Calculated properties

Task: estimate the DD-r2SCAN + one-dimensional multiphonon theory with HSE06 coupling result for a S dopant on an O site in monoclinic ZrO<sub>2</sub> (O site type: 3 × Zr at mean 2.09 Å, spin polarization 0 μB at q = +2 and 1 μB at q = +1) (remark: it has rearranged away from the named sites; a lower electronic state was found; one charge is never the lowest (negative U); the carrier changes its orbital on the way; the host also self-traps holes; depends on where the coupling is taken; such values missed their lab check badly, and real capture can be far faster).
Answer: direct nonradiative multiphonon hole capture cross section at room temperature, initial charge state +1 3.7e-18 cm²

Task: estimate the scalar-relativistic CCSD(T) result for an isolated neutral Mg–P atom pair (lowest electronic state found, unrestricted calculation) (remark: unlike r2SCAN's).
Answer: 2M_S at R = 0.15 Å 1

Q: What does LAK ΔSCF on r2SCAN geometries give for an O atom (neighbours Zn at 1.95 Å (which has 4 O), Zn at 1.98 Å (4 O), In at 2.09 Å (5 O), In at 2.24 Å (6 O)) in low-density amorphous structure of InGaZnO<sub>4</sub> at 5.24 grams per cubic centimetre (sample 6, generated by quenching, no defect introduced) (remark: not checked against measurements; a learned potential made the glass)?
A: The XPS chemical shift ΔE<sub>b</sub> of the O 1s level relative to its mean in the defect-free film is -0.24 eV.

Task: estimate the GGA-PBEsol result for polar orthorhombic (Pca21) HfO<sub>2</sub> with Y on 6.25% of the cation sites and Ta on 6.25% of the cation sites (single-domain (001) epitaxial film at -2% in-plane biaxial strain, single Hf<sub>28</sub>Y<sub>2</sub>Ta<sub>2</sub>O<sub>64</sub> SQS, 1 ∥ long axis, 3 ∥ polarization defined relative to the fluorite phase) (remark: not checked against measurements).
Answer: piezoelectric stress coefficient e<sub>33</sub> -0.77 C/m², piezoelectric stress coefficient e<sub>31</sub> -0.89 C/m², piezoelectric stress coefficient e<sub>32</sub> -1.41 C/m², piezoelectric stress coefficient e<sub>15</sub> -0.01 C/m² and piezoelectric stress coefficient e<sub>24</sub> 0.86 C/m²

Task: estimate the r²SCAN result for LiTaO3 [R3c] (LiNbO3-type structure, in uniaxial strain normal to (10-10), lateral lattice held).
Answer: longitudinal elastic constant C<sub>L</sub> in the small-strain limit 248 GPa

Q: What does LAK on r2SCAN geometries give for an H atom (of a hydroxyl; nearest O at 0.992 and 1.63 Å; its O has In at 2.12 Å (which has 7 O), In at 2.18 Å (6 O)) at interstitial H (charge +1; as a hydroxyl; nearest metals In at 2.4 Å, In at 2.8 Å, Zn at 2.8 Å, In at 2.8 Å and In at 2.9 Å) in amorphous In-Ga-Zn oxide (In:Ga:Zn = 3:1:1) (remark: such values missed their lab check, which had only other elements; a learned potential made the glass)?
A: The ²H quadrupole coupling constant C_Q is 0.203 MHz and the asymmetry parameter η of the electric field gradient tensor is 0.01.

Q: What does GGA-PBEsol give for the Si self-interstitial in orthorhombic LuSi [Cmcm] (remark: the same calculation in r2SCAN missed its lab check on diffusion in compounds)?
A: The activation energy for migration along [100] is 1.49 eV, the Q<sub>a</sub> (E<sub>f</sub> + E<sub>m</sub>), stoichiometric crystal at 300 °C is 4.60 eV, the migration energy E<sub>m</sub> (∥ b) is 1.61 eV, the activation energy for diffusion along b (formation + migration), stoichiometric crystal at 300 °C is 4.72 eV, the activation energy for migration along [001] is 1.10 eV and the c-axis diffusion activation energy Q, E<sub>f</sub> + E<sub>m</sub>, stoichiometric composition at 300 °C is 4.21 eV.

Q: What does r²SCAN give for the substitutional-interstitial Ti-H pair (Ti on the Cu site) in cubic Cu [Fm-3m] (separated by 3.15 Å, 3 host atoms adjacent to both, 6 Cu around H, 108-site supercell) (remark: not checked against measurements)?
A: The E<sub>b</sub> (positive if bound) is -0.105 eV.

Task: estimate the r²SCAN result for the F-43m InAs host with tellurium incorporated at 1.56% of the arsenic lattice positions (2.8×10²⁰ cm⁻³) (periodic doping, neutral charge state, lattice vectors held at pristine r2SCAN+rVV10 values, SOC off) (remark: the same calculation in HSE06 missed its lab check).
Answer: theoretical band gap change of the undoped host at the same electron concentration in a jellium background -0.004 eV

Q: What does DD-PBE0 on HSE06 geometries give for a complex of a B-site vacancy and the H interstitial in hexagonal BN (at the measured lattice, charge -1, spin 1/2, about C2v symmetry, nucleus: N with 3 B at 1.43 to 1.47 Å, 2.45 Å from the atom with the most spin, mean of 2 alike)?
A: The a<sub>iso</sub>(¹⁴N) is 7.13 MHz, the dipolar hyperfine coupling T of ¹⁴N (A∥ = A<sub>iso</sub> + 2T) is 1.30 MHz, the quadrupolar coupling constant C<sub>Q</sub> for nitrogen-14 is 0.08 MHz and the N↑ − N↓ in the atom's Voronoi cell is 0.020 electrons.

Task: estimate the HSE result for a complex of an Al dopant on a Si site and a N-site vacancy in sinoite (Si<sub>2</sub>N<sub>2</sub>O) (charge -1, spin 1/2, about C1 symmetry, nucleus: Si with 1 O at 1.65 Å and 2 N at 1.74 to 1.77 Å, 2.99 Å from the atom with the most spin).
Answer: N↑ − N↓ in the atom's Voronoi cell 0.287 electrons, atomic s spin population ρ<sub>s</sub> (PAW sphere) 0.068 electrons, spin-up minus spin-down p occupation in the atom's PAW sphere 0.089 electrons and integrated d spin density inside the atomic PAW sphere 0.010 electrons

Q: What does PBE0-D3(BJ)//ωB97X-D3(BJ) give for the reaction BH(NH<sub>2</sub>)<sub>2</sub>(g) + e⁻ → B(NH<sub>2</sub>)<sub>2</sub>(g) + H⁻(g) (remark: not checked against measurements)?
A: The reaction threshold energy from thermochemistry at 0 K is 3.78 eV.